First-principles data

PET-OMat-S (machine-learned potential) run on trigonal EuSrAu₂As₂ (space group P3̄m1) finished: G_VRH = 28.91 GPa, VRH Young's modulus = 74.24 GPa, elastic stiffness coefficient c11 = 122.5 GPa, elastic stiffness coefficient c12 = 53.89 GPa, elastic stiffness coefficient c13 = 33.16 GPa, elastic stiffness coefficient c33 = 65.30 GPa
PET-OMat-S (machine-learned potential) run on tetragonal Cs₂SnPbCl₆ (space group P4/mmm), superlattice period 1 + 1 finished: G_VRH = 9.32 GPa, VRH Young's modulus = 24.50 GPa, polycrystalline Poisson's ratio ν (Hill average) = 0.315, polycrystalline longitudinal sound velocity = 3.082 km/s, transverse wave speed c_T in a polycrystalline solid = 1.602 km/s, Debye temperature (elastic) = 160.5 K
PET-OMat-S (machine-learned potential) run on trigonal NiCuIn (space group P3m1) finished: G_VRH = 16.28 GPa, VRH Young's modulus = 46.20 GPa, elastic stiffness coefficient c11 = 100.8 GPa, elastic stiffness coefficient c12 = 78.80 GPa, elastic stiffness coefficient c13 = 93.48 GPa, elastic stiffness coefficient c33 = 164.9 GPa
Stillinger-Weber (force field) run on trigonal ordered ZnSe₀.₂₅S₀.₂₅Te₀.₅ (space group P3m1), superlattice period 1 + 1 finished: G_VRH = 34.70 GPa, VRH Young's modulus = 91.85 GPa, elastic stiffness coefficient c11 = 152.8 GPa, elastic stiffness coefficient c12 = 75.32 GPa, elastic stiffness coefficient c13 = 53.53 GPa, elastic stiffness coefficient c33 = 121.0 GPa
SevenNet-l3i5 (machine-learned potential) run on monoclinic ZnSiO₃ (space group C2/m) finished: G_VRH = 60.68 GPa, VRH Young's modulus = 162.7 GPa, frequency of the highest optical mode at Γ in the computed cell = 885.0 cm^-1, polycrystalline Poisson's ratio ν (Hill average) = 0.341, polycrystalline longitudinal sound velocity = 7.246 km/s, transverse wave speed c_T in a polycrystalline solid = 3.562 km/s
SevenNet-0+D3(BJ) (machine-learned potential) run on monoclinic ordered Mg₀.₂₅Cd₀.₂₅Hg₀.₅Te (space group Pm), superlattice period 1 + 1 finished: G_VRH = 7.63 GPa, VRH Young's modulus = 21.48 GPa, polycrystalline Poisson's ratio ν (Hill average) = 0.408, polycrystalline longitudinal sound velocity = 2.787 km/s, transverse wave speed c_T in a polycrystalline solid = 1.101 km/s, Debye temperature (elastic) = 114.0 K
PET-MAD-S 1.6 (machine-learned potential) run on hexagonal LiTaNCl (space group P6̄m2) finished: G_VRH = 37.59 GPa, VRH Young's modulus = 96.87 GPa, elastic stiffness coefficient c11 = 281.8 GPa, elastic stiffness coefficient c12 = 119.6 GPa, elastic stiffness coefficient c13 = 6.31 GPa, elastic stiffness coefficient c33 = 68.11 GPa
SevenNet-0 (machine-learned potential) run on cubic Nb₃Hg (space group Pm3̄n) finished: G_VRH = 43.32 GPa, VRH Young's modulus = 120.2 GPa, elastic stiffness coefficient c11 = 260.0 GPa, elastic stiffness coefficient c12 = 137.5 GPa, elastic stiffness coefficient c44 = 34.25 GPa, frequency of the highest optical mode at Γ in the computed cell = 171.0 cm^-1
EAM (force field) run on cubic TiWAl₄ (space group F4̄3m) finished: G_VRH = 40.35 GPa, VRH Young's modulus = 109.1 GPa, elastic stiffness coefficient c11 = 176.8 GPa, elastic stiffness coefficient c12 = 95.82 GPa, elastic stiffness coefficient c44 = 40.26 GPa, frequency of the highest optical mode at Γ in the computed cell = 442.2 cm^-1
PET-OMat-S (machine-learned potential) run on tetragonal PbGeSn₂S₂Se₂ (space group P4/mmm), superlattice period 1 + 1 finished: G_VRH = 25.00 GPa, VRH Young's modulus = 64.77 GPa, elastic stiffness coefficient c11 = 86.49 GPa, elastic stiffness coefficient c12 = 57.36 GPa, elastic stiffness coefficient c13 = 15.55 GPa, elastic stiffness coefficient c33 = 124.7 GPa
PET-OMat-S (machine-learned potential) run on PdPtGeSi (space group Pmn21), 2 + 2 superlattice finished: G_VRH = 50.45 GPa, VRH Young's modulus = 135.3 GPa
MACE-MPA-0 (machine-learned potential) run on InScGaAlO6 (space group R3), 1 + 1 superlattice finished: G_VRH = 80.62 GPa, VRH Young's modulus = 210.9 GPa, elastic stiffness coefficient c11 = 312.0 GPa, elastic stiffness coefficient c12 = 144.8 GPa, elastic stiffness coefficient c13 = 109.4 GPa, elastic stiffness coefficient c33 = 297.8 GPa
MACE-MPA-0 (machine-learned potential) run on TaNbC2 (space group Pmm2) finished: G_VRH = 87.63 GPa, VRH Young's modulus = 240.6 GPa, frequency of the highest optical mode at Γ in the computed cell = 505.0 cm^-1, polycrystalline Poisson's ratio ν (Hill average) = 0.373, polycrystalline longitudinal sound velocity = 6.409 km/s, transverse wave speed c_T in a polycrystalline solid = 2.884 km/s
PET-MAD-S 1.6 (machine-learned potential) run on trigonal ordered PbS₀.₅Se₀.₅ (space group P3m1) finished: G_VRH = 21.67 GPa, VRH Young's modulus = 51.85 GPa, elastic stiffness coefficient c11 = 61.41 GPa, elastic stiffness coefficient c12 = 24.74 GPa, elastic stiffness coefficient c13 = 13.22 GPa, elastic stiffness coefficient c33 = 40.39 GPa
MACE-MPA-0 (machine-learned potential) run on trigonal LaYSc₂O₆ (space group P3̄m1), superlattice period 1 + 1 finished: G_VRH = 61.73 GPa, VRH Young's modulus = 161.7 GPa, frequency of the highest optical mode at Γ in the computed cell = 676.3 cm^-1, polycrystalline Poisson's ratio ν (Hill average) = 0.310, polycrystalline longitudinal sound velocity = 6.884 km/s, transverse wave speed c_T in a polycrystalline solid = 3.614 km/s
PBE+D3(BJ) run on tetragonal ordered Sr₀.₅Ca₀.₅H₂ (space group P4/mmm), superlattice period 1 + 1 finished: G_VRH = 28.86 GPa, VRH Young's modulus = 70.27 GPa, polycrystalline Poisson's ratio ν (Hill average) = 0.218, polycrystalline longitudinal sound velocity = 5.645 km/s, transverse wave speed c_T in a polycrystalline solid = 3.392 km/s, Debye temperature (elastic) = 457.7 K
PET-OMat-S (machine-learned potential) run on TaNbC (space group P3m1) finished: G_VRH = 100.7 GPa, VRH Young's modulus = 262.0 GPa, elastic stiffness coefficient c11 = 401.1 GPa, elastic stiffness coefficient c12 = 111.4 GPa, elastic stiffness coefficient c13 = 133.2 GPa, elastic stiffness coefficient c33 = 423.2 GPa
PET-OMat-S (machine-learned potential) run on monoclinic Zn₃Cd₃S₂Se₂Te₂ (space group Pc), superlattice period 2 + 2 finished: G_VRH = 20.23 GPa, VRH Young's modulus = 53.11 GPa
MACE-MPA-0 (machine-learned potential) run on trigonal Cd₂MnNiO₄ (space group P3m1), superlattice period 1 + 1 (remark: not the ground state) finished: G_VRH = 17.24 GPa, VRH Young's modulus = 48.66 GPa, elastic stiffness coefficient c11 = 121.6 GPa, elastic stiffness coefficient c12 = 77.54 GPa, elastic stiffness coefficient c13 = 78.11 GPa, elastic stiffness coefficient c33 = 113.7 GPa
PET-OMat-S+D3(BJ) (machine-learned potential) run on hexagonal ordered CsVI₁.₅Br₁.₅ (space group P6̄m2), superlattice period 1 + 1 finished: G_VRH = 6.57 GPa, VRH Young's modulus = 17.14 GPa, frequency of the highest optical mode at Γ in the computed cell = 255.7 cm^-1, polycrystalline Poisson's ratio ν (Hill average) = 0.303, polycrystalline longitudinal sound velocity = 2.245 km/s, transverse wave speed c_T in a polycrystalline solid = 1.193 km/s
PET-OMat-S (machine-learned potential) run on rhombohedral ordered NiSe₀.₅S₀.₅ (space group R3m), superlattice period 1 + 1 finished: G_VRH = 48.99 GPa, VRH Young's modulus = 128.0 GPa, elastic stiffness coefficient c11 = 180.2 GPa, elastic stiffness coefficient c12 = 63.40 GPa, elastic stiffness coefficient c13 = 83.37 GPa, elastic stiffness coefficient c33 = 169.8 GPa
PET-MAD-S 1.6 (machine-learned potential) run on trigonal ordered Mo₀.₅W₀.₅B₂ (space group P3̄m1), superlattice period 4 + 4 finished: G_VRH = 193.9 GPa, VRH Young's modulus = 466.4 GPa, polycrystalline Poisson's ratio ν (Hill average) = 0.203, polycrystalline longitudinal sound velocity = 7.290 km/s, transverse wave speed c_T in a polycrystalline solid = 4.451 km/s, Debye temperature (elastic) = 700.0 K
PET-OMAD-S (machine-learned potential) run on TaNbSb4 (space group P2/c), 2 + 2 superlattice finished: G_VRH = 68.55 GPa, VRH Young's modulus = 168.8 GPa, polycrystalline Poisson's ratio ν (Hill average) = 0.231, polycrystalline longitudinal sound velocity = 4.543 km/s, transverse wave speed c_T in a polycrystalline solid = 2.686 km/s, Debye temperature (elastic) = 315.4 K
MACE-MPA-0 (machine-learned potential) run on tetragonal ordered BaSn₀.₅Ge₀.₅O₃ (space group P4/mmm), superlattice period 1 + 1 finished: G_VRH = 88.79 GPa, VRH Young's modulus = 218.8 GPa